DFT results

RPBE//rev-vdW-DF2 predicts that O2_ads → 2 O_ads on Ru(0001) (preadsorbed Cp, 1.9 nm⁻²) (surface cell area 1.59 nm²) (remark: an adsorbed state may be short-lived; the saddle is mainly another motion than the bond's breaking) has an energy barrier for the surface reaction from the adsorbed initial state of 0.18 eV.